Crystal & Functional & γ_int [J/m²] \\
\hline
InP3 on top of 6H-SiC(000-1) & DFT-r2SCAN & 1.47 \\
VPd3 on top of β-Ga2O3(100) & DFT-r2SCAN & 1.44 \\
Ti2Ga on top of α-Ga2O3(0001) & DFT-r2SCAN & -1.78 \\
Tl on GaSb(110) & DFT-r2SCAN & 0.50 \\
Ca2N on top of 4H-SiC(000-1) & DFT-r2SCAN & 0.85 \\
VIr3 on Si(001) & DFT-r2SCAN & -0.19 \\
Sb on 3C-SiC(001) & DFT-r2SCAN & 1.68 \\
Ti2AlN on top of ZnTe(001) & DFT-r2SCAN & -0.37 \\
HfNi2Si2 on top of AlGaN2(000-1) & DFT-r2SCAN & 0.52 \\
Ni3Si on top of Si(001), with interfacial Y & DFT-r2SCAN & 0.23 \\
Ho on top of Ga2AsSb(001) & DFT-r2SCAN & -3.88 \\
Zr2Ag on top of β-Ga2O3(100) & DFT-r2SCAN & -4.43 \\